compound & functional & remark & result \\
\hline
protolytic elimination of HF from In(CH$_{3}$O)F$_{2}$ + CH$_{3}$OH to form In(CH$_{3}$O)$_{2}$F in the gas phase & collision-limit rate theory on ωB97M-V//ωB97X-D3(BJ) & this method missed its lab check on rates; no saddle was found, and the real rate may be far lower & log10 of an upper bound on the reaction probability per collision (100 °C, high-pressure limit) -5.2; log10 of an upper bound on the reaction probability per collision (200 °C, high-pressure limit) -4.4; log10 of an upper bound on the reaction probability per collision (300 °C, high-pressure limit) -3.9; log10 of an upper bound on the reaction probability per collision (400 °C, high-pressure limit) -3.6 \\
protolytic elimination of C$_{2}$H$_{6}$ from Ga(C$_{2}$H$_{5}$)$_{2}$I + HI to form Ga(C$_{2}$H$_{5}$)I$_{2}$ in the gas phase & transition-state theory with Eckart tunneling on ωB97M-V//ωB97X-D3(BJ) & this method missed its lab check on rates & log10 of the reaction probability per collision (100 °C, high-pressure limit) -9.0; log10 of the reaction probability per collision (200 °C, high-pressure limit) -8.0; log10 of the reaction probability per collision (300 °C, high-pressure limit) -7.3; log10 of the reaction probability per collision (400 °C, high-pressure limit) -6.8 \\